Calculated properties

| compound | space group | case | expt. | theory | remark | electron effective mass [m_0] |
|---|---|---|---|---|---|---|
| magnesium monoxide | - | - | - | PBE+D3(BJ) | - | 0.35 |
| SrMgF4 | P4/nmm | - | - | GLLB-SC | - | 0.61 |
| ordered InTe0.5Se0.5 | R3m | - | - | r²SCAN+D3(BJ) | - | 0.10 |
| ordered In0.75Ga0.25S | - | sheet, +0.5% in-plane biaxial strain | - | GGA-PBE | - | 0.24 |
| GeZrSi2O8 | Amm2 | at 1.5 GPa | - | GGA-PBEsol | - | 0.36 |
| Li8HfO6 | R-3 | - | - | GLLB-SC | - | 0.67 |
| nickel hexathiohypodiphosphate | C2/m | under biaxial strain of +1% in the (001) plane | - | rev-vdW-DF2 | doubtful | 1.24 |
| Y2F3Cl3 | P-6m2 | - | - | GGA-PBEsol | - | 0.99 |
| HfO2 | Pca21 | at 10 GPa | - | r²SCAN | - | 1.68 |
| SnGeSiN4 | Pm | - | - | GLLB-SC | - | 0.29 |
| Lu2YSc3O9 | P3m1 | - | - | r²SCAN | - | 1.38 |
| barium indium tantalate | P4/mmm | (110)-plane biaxial strain: -1.5%, cell clamped out of plane | - | GGA-PBE | doubtful | 0.44 |
| RbAsF6 | R-3 | -1.6% uniaxial strain along [0001] | - | GGA-PBE | - | 1.09 |
| GaAl2B3N6 | P3m1 | +3% shear strain between [11-20] and [1-100] | - | r²SCAN | doubtful | 0.59 |
| Zr3Ti2O10 | I4/mmm | - | - | GGA-PBE | doubtful | 2.22 |
| gallium mononitride | - | +1% strain along [11-20], no Poisson relaxation | unstrained GaN (wurtzite, P63mc): electron mass 0.2 m_e (300 K) | GGA-PBE | - | 0.15 |
| tricalcium diphosphide | P-3m1 | +2% strain along [11-20], no Poisson relaxation | - | GLLB-SC | - | 0.60 |
| InBN2 | R3m | - | - | r²SCAN+SOC | - | 0.19 |
| MgLa2O4 | I4/mmm | +2.25% shear strain between [110] and [001] | - | GGA-PBEsol | - | 0.55 |
| H2ZnSO5 | P-1 | - | - | LDA | - | 0.51 |
| spinel sodium wolframate | - | - | - | LDA | - | 0.53 |
| Sc2PCl2Br | P2/m | - | - | PBE+D3(BJ) | - | 2.99 |
| lithium tetrathiophosphate | I-42m | ε_[110] = +2%, uniaxial | - | GGA-PBEsol | doubtful | 1.19 |
| Cs2AgGaCl6 | P-3m1 | ε_[0001] = +2.4%, uniaxial | - | PBE+D3(BJ) | - | 0.69 |
| GeSi2O6 | C222 | under biaxial strain of +1.2% in the (100) plane | - | r²SCAN | - | 0.53 |
| HfSn2GeO8 | Cmm2 | ε_[100] = +3%, uniaxial | - | r²SCAN | - | 0.30 |
| Sc2GeSiO7 | Cm | (010)-plane biaxial strain: +2.4%, cell clamped out of plane | - | GGA-PBE | - | 2.64 |
| Al4As3Sb | Cm | +4.5% biaxial strain in the (010) plane, other dimensions held | - | GGA-PBEsol | - | 0.07 |
| ordered Zr0.25Ti0.75O2 | C222 | under biaxial strain of +2.4% in the (010) plane | - | GGA-PBE | - | 0.67 |
| W4S7Te | Cm | +1.6% uniaxial strain along [100], other dimensions held | - | GFN1-xTB (tight binding) | - | 0.96 |
| ordered Hg0.2Mg0.8Te | I-4 | - | - | GGA-PBE | - | 0.16 |
| ordered Hf0.5Zr0.5S2 | Pc | - | - | SCAN | - | 0.67 |